crystal	space group	case	method	remark	result
the gas-phase reaction [MoBr5]2 → 2 MoBr5	-	-	ωB97M(2)//PBE0-D3(BJ)	not checked against measurements; a ground state's spin is unsure	dissociation enthalpy ΔH at 298 K 63.6 kJ mol⁻¹
w-aluminum nitride	-	O-vacancy pair (O_N–V_N), charge +1, spin 1/2, about Cs symmetry, nucleus: N with 4 Al at 1.88 to 1.90 Å, 3.56 Å from the atom with the most spin, mean of 2 alike	HSE06	-	isotropic ¹⁴N hfcc 11.5 MHz; dipolar hyperfine coupling T of ¹⁴N (A∥ = A_iso + 2T) 1.32 MHz; C_Q(¹⁴N) -0.32 MHz; quadrupole asymmetry parameter 0.88; spin density integrated over the atom's Voronoi cell 0.030 electrons; s-orbital spin population in the atom's PAW sphere 0.004 electrons
amorphous ternary oxide containing indium and zinc in a mole ratio of 1 to 5	-	In atom (neighbours O at 2.06, 2.08, 2.10, 2.16 and 2.18 Å; nearest metal Zn at 2.90 Å; 2.93 Å from the defect) at an O vacancy (charge +2; the missing O was bonded to 3 In; nearest metals In at 2.1 Å, In at 2.3 Å, In at 2.9 Å, Zn at 2.9 Å and Zn at 3.1 Å)	r2SCAN	not checked against measurements; a learned potential made the glass; includes a lasting rearrangement of the glass; without the cell's charged background, about 0.2 eV higher per unit of positive charge; with the core hole its sign may differ	In 1s BE shift (initial state only) vs. mean In BE of the defect-free film -0.50 eV; In 1s binding energy shift in the initial-state approximation, relative to the same atom without the defect -0.62 eV
reaction vtms* → Si(CH3)3* + CH2CH* on Cu(111)	-	vtms: vinyltrimethylsilane, SiC5H12	RPBE//rev-vdW-DF2	the reactant is unbound in this method, so this means little	activation energy from the adsorbed reactant 1.17 eV
gas-phase dissociative ionization e⁻ + GaMe(Me-amd) → GaMe + Me-amd⁺ (rearranged) + 2 e⁻	-	Me-amd: N,N'-dimethylacetamidinato	r2SCAN-D4//ωB97X-D3(BJ)	not checked against measurements	0 K thermochemical limit for the reaction 10.60 eV
gaseous GaMe(OSiMe3)	-	name: methyl(trimethylsiloxo)gallium	ωB97M-V//ωB97X-D3(BJ)	-	√⟨r²⟩ of the excess-electron orbital at the anion's equilibrium structure 2.1 Å
2H-MoSe2 (space group P63/mmc) with Ta replacing 4.17% of the Mo atoms (6.7×10²⁰ cm⁻³)	-	bulk layered compound, periodic impurities in the neutral charge state, lattice vectors from r2SCAN+rVV10 before doping, SOC off	HSE06 on r2SCAN+rVV10 geometries	this method missed its lab check	rigid-band optical effective mass of the undoped host along the c axis at the same hole density 1.23 m0; optical mass m*_opt normal to c (undoped host, rigid bands, same hole concentration) 0.806 m0
unsupported 4-cation-layer Hf0.5Zr0.5O2 (001) slab cleaved from the tetragonal P42/nmc phase	-	Miller indices referred to a 3.6 × 3.6 × 5.2 Å cell, alternating Hf and Zr planes, 2 H2O adsorbed per 26 Å² cell on each surface	r2SCAN+rVV10	not checked against measurements; it may have no barrier to the lower form; only metastable	tensile (+) or compressive (−) surface stress along the cell's 5.06 Å axis -1.57 N/m; surface stress τ transverse to the 5.06 Å unit-cell edge (τ > 0 tensile) -2.47 N/m; unsigned shear surface stress along the cell's 5.06 Å side 1.10 N/m
the gas-phase dissociative ionization e⁻ + MnO(OH)2 → MnO(OH)⁺ + OH + 2 e⁻	-	-	ωB97M-V//ωB97X-D3(BJ)	not checked against measurements; spin-contaminated	0 K thermochemical limit for the reaction 12.60 eV
Sn(OMe)4 adsorbed on α-cristobalite SiO2(101) with 4.9 single silanols per nm²	-	non-dissociative adsorption, θ = 0.61 nm⁻²	HSE06-D3//r2SCAN+rVV10	the same calculation in r2SCAN+rVV10 missed its lab check	adsorption energy E_ads (negative = exothermic) -1.60 eV
a-HfO2 between ruthenium (0001) contacts	-	O atom (bonded to 2 Hf at 1.99 to 2.12 Å and 1 Ru at 2.30 Å; 1.9 Å into the amorphous HfO2 from the electrode's outer plane) in a stack	PBEsol ΔSCF on r2SCAN geometries	atoms' shifts narrowly missed their lab check; one small model of the interface; the stack has a lower, rebuilt form; the oxide's binding energies are probably too high	XPS binding energy of O 1s with respect to the Fermi level, calibrated to a single experimental line 530.58 eV
Zn(C2H5)2 on bare Al(111)	-	non-dissociative adsorption, θ = 0.91 nm⁻²	r2SCAN+rVV10	at best metastable, as a reacted form is lower in r2SCAN+rVV10	deformation energy of the surface 0.01 eV; adsorbate preparation energy 0.81 eV; interaction energy between the deformed adsorbate and the deformed surface -1.58 eV; non-local dispersion part of the adsorption energy -0.38 eV
zinc blende silicon carbide	-	Pt dopant on a C site, q = +2, no scattering by free electrons or holes	HSE06 (partly with r2SCAN force constants) + T-matrix and Boltzmann transport	the same calculation in r2SCAN missed its lab check on dopants that give free carriers; the defect's scattering is probably a little low; from a small supercell, whose images affect the defect strongly	defect concentration n_d that lowers κ_L by 10% at 300 K 2.9e+18 per cm³; defect concentration n_d that lowers κ_L by 50% at 300 K 3.9e+19 per cm³
Si-terminated C54-TiSi2(111) with one Ti atom 4.7 Å below the surface replaced by As	-	c > b > a cell setting	r2SCAN+rVV10 on rescaled rev-vdW-DF2 geometries	the same calculation in rev-vdW-DF2 missed its lab check on pure metals; the clean surface is partly reconstructed	reaction energy of As-for-Ti substitution by AsH3 gas, with 3/2 H2(g) and solid Ti as by-products 4.09 eV
NiSi2	-	open step along [11-2] on the (111) surface, fluorite structure, unreconstructed, terrace ending in a whole Si-Ni-Si layer, one layer high, from the vicinal (021) surface with terraces 3.8 Å wide, second lowest-energy edge termination in PBEsol at midway chemical potentials, whose least coordinated atom is Ni with 4 neighbours, with 1 fewer Si atom per period than the crystal and its terraces would have, for the Ni atom with 6 neighbours within 2.80 Å	PBEsol	-	displacement Δz from the ideal bulk site along the outward normal of the vicinal surface -0.10 Å; average bond length change relative to bulk -1.1 %; mean energy of the filled d states (E_F set to zero) -2.85 eV
an interstitial O2 molecule in amorphous In-Ga-Zn oxide (In:Ga:Zn = 5:1:6)	-	at a site beside a void where it rests at charge 0 as a triplet O2 molecule, with O bonded to Zn at 2.41 Å, and O bonded to Zn at 2.44 Å, Zn at 2.47 Å	HISS	a learned potential made the glass; not checked against measurements, and a related check on crystals missed; one site in one model	E_CBM - E(0/-2) 0.74 eV; E_CBM - E(0/-1) 1.13 eV; E_CBM - E(-1/-2) 0.35 eV
P substituting for Ru at the Σ5 (310)[001] symmetric tilt grain boundary in RuAl with the CsCl structure	-	energetically preferred site, 0.84 nm² of boundary area per solute atom	r2SCAN	-	shortest P–Ru interatomic distance involving the solute 2.27 Å; shortest P–Al interatomic distance involving the solute 2.37 Å; Bader charge of the phosphorus solute -0.80 e; atomic volume of the P solute (Voronoi) 14.0 Å³
adsorbed SiH3(NiPr2) on clean CoSi2(111) with a Si–Co–Si triple layer as the outermost layer	-	non-dissociative adsorption, θ = 0.91 nm⁻²	rev-vdW-DF2	not checked against measurements; at best metastable, as a reacted form is lower in r2SCAN+rVV10	adsorption energy E_ads (negative = exothermic) -0.63 eV
a rearranged form of amorphous InGaZnO4 with OH, after adsorbing 6.9 HCl per nm²	-	1.16 nm² cell	HSE06//r2SCAN+rVV10	a rebuilt layer, which a real surface needn't reach; one patch of a glass that a learned potential made	E_v of the slab's upper half relative to E_vac -8.57 eV; E_LUMO − E_vac for the upper half of the slab -4.57 eV
gas-phase reaction MoO2Br2 + CH3OH → MoO2(CH3O)Br + HBr	-	-	ωB97M-V//ωB97X-D3(BJ)	-	Eckart tunnelling factor κ at 100 °C for the highest TS 1.3; Eckart tunnelling factor κ at 200 °C for the highest TS 1.2; Eckart tunnelling factor κ at 300 °C for the highest TS 1.1; Eckart tunnelling factor κ at 400 °C for the highest TS 1.1
O at the asymmetric 33.6° grain boundary (-2 -13 5)/(-3 -3 2) (Σ33) in bcc Mo	-	lowest arrangement found, 1.43 solute atoms per nm²	r2SCAN	not checked against measurements	E_seg relative to the most stable site in bulk Mo, averaged per solute atom (negative if bound) -2.64 eV
polar orthorhombic (Pca21) ZrO2 with Zn on 6.25% of the cation sites and compensating vacancies on 3.12% of the O sites	-	stress-free, one quasi-random Zr30Zn2O62 cell	r2SCAN+rVV10	-	average QTAIM atomic charge of Zn 1.38 e; average QTAIM atomic charge of Zr 2.68 e; average QTAIM atomic charge of O -1.34 e
gas-phase dissociative ionization e⁻ + SiCpMe2 → SiMe2 + Cp⁺ + 2 e⁻	-	-	PBE0-D3(BJ)//ωB97X-D3(BJ)	not checked against measurements	0 K thermochemical limit for the reaction 10.40 eV
zinc blende cadmium telluride	-	Cu dopant on a Cd site	r2SCAN+rVV10	-	d_NN(Cu–Te) at q = 0 2.61 Å; Δr(Cu) from the lattice site, q = 0 0.01 Å
NH3(a) + O(a) → NH2(a) + OH(a) on TaSi2(10-12) (Si-terminated)	-	-	RPBE//rev-vdW-DF2	not checked against measurements; the surface itself rearranges	reaction energy at infinite separation of the adsorbed species 0.05 eV
CF3C(O)O* dissociation to CF2C(O)O* + F* at the (111) surface of iridium	-	-	harmonic transition-state theory on r2SCAN+rVV10//rev-vdW-DF2	the same calculation in rev-vdW-DF2 missed its lab check on barriers; the barrier may be too low, as DFT didn't follow the whole path	log10 of the forward rate constant in s⁻¹ at 200 °C -2.6; log10 of the forward rate constant in s⁻¹ at 300 °C 0.2; log10 of the forward rate constant in s⁻¹ at 400 °C 2.1; lg(k_rev/s⁻¹) at 300 °C, site-normalised, unit coverages 2.4
amorphous MoO3 with an OH density of 4.1 nm⁻², as a model of native Mo oxide	-	reaction O-H* + MoCl5 → O-MoCl4* + HCl at a full inhibitor layer of butanethiol (bound by BuSH + OH* → C4H9S* + H2O; 4.1 per nm²), less one molecule per cell,, 1.46 nm² surface unit cell, gas-phase pressure of 10 Pa	transition-state theory on HSE06-D3(BJ)//r2SCAN+rVV10	not checked against measurements; from a constrained structure, not a true saddle; one patch of a glass that a learned potential made; the products lie above the transition state; with estimated vibrations	log₁₀ of the net reaction rate per surface site (s⁻¹) at 250 °C, side reactions ignored -0.9; log₁₀ of the net reaction rate per surface site (s⁻¹) at 400 °C, side reactions ignored -0.8; log₁₀ of the net reaction rate per surface site (s⁻¹) at 550 °C, side reactions ignored -0.7
Ni2Ga3	P-3m1, no. 164	-	RPBE + Boltzmann transport	the same calculation in r2SCAN missed its lab check	a-axis phonon-limited resistivity at 295 K 7.92 μΩ·cm; ρ_c(295 K), phonon-limited 12.0 μΩ·cm; directionally averaged electron-phonon resistivity at 295 K 8.93 μΩ·cm
polar orthorhombic (Pca21) Hf0.5Zr0.5O2 with Ga on 6.25% of the cation sites and compensating vacancies on 1.56% of the O sites	-	(001) film at -2% biaxial strain, one quasi-random Hf15Zr15Ga2O63 cell, uniform polarization reversal with oxygen crossing the cation planes, through Pbcm	r2SCAN+rVV10	this method missed its lab check; real films switch at far lower fields	homogeneous-switching coercive field from the path's steepest slope, forward 14.6 MV/cm; intrinsic coercive field from max. dE/dP along the path, backward switching 13.0 MV/cm
Ru(0001) (clean surface)	-	reaction [C4H9S]* + Hf(NMe2)4 → NMe2* + [C4H9S]Hf(NMe2)3 (Hf(NMe2)4 = tetrakis(dimethylamido)hafnium) at a full inhibitor layer of butanethiol (bound by BuSH → C4H9S* + ½ H2; 5.7 per nm²), 1.57 nm² surface unit cell, gas-phase pressure of 10 Pa	transition-state theory on rev-vdW-DF2//r2SCAN+rVV10	not checked against measurements; a surface atom is drawn up, over an unknown barrier; an inhibitor lifts off the surface, over an unknown barrier; from a constrained structure, not a true saddle; with estimated vibrations	lg(k/s⁻¹) for the reaction starting from the adsorbed state, 250 °C -43.7
dangling bond on a silicon atom with two Si and one O nearest neighbors, in the vicinity of the interface of the Si(001)/SiO2/ZrO2 stack	-	d = 0.6 Å into Si, interface 1: upper Si(001)/SiO2	HSE06	one site in one model; this method missed its lab check	isotropic HFCC (29Si) of the atom with the largest spin population, charge state 0 -463.0 MHz
B2H6 adsorbed on amorphous Al2O3 (F: 7.2 nm⁻²)	-	non-dissociative adsorption, θ = 0.90 nm⁻²	ωB97M-V//r2SCAN+rVV10	not checked against measurements; one small patch, and a learned potential made the glass; the surface is metastable, as it has a lower form	adsorption energy E_ads (negative = exothermic) -0.56 eV